crystal, case, method, remark, transition level below conduction band (0/-1) [eV], transition level below conduction band (-1/-2) [eV], transition level above valence band (0/-1) [eV], transition level above valence band (-1/-2) [eV]
O at an interstitial site in amorphous InGaZnO₄ formed by cooling at 3 K/ps, "site relaxing to an O–O peroxide dimer in the 0 charge state, with neighbors Ga at 1.98 Å and In at 2.13 Å on one end, Zn at 2.01 Å and In at 2.23 Å on the other", HISS, "a learned potential made the glass; not checked against measurements, and a related check on crystals missed; a single hole may be bound too weakly; one site in one model", 1.19, 1.46, 2.37, 2.10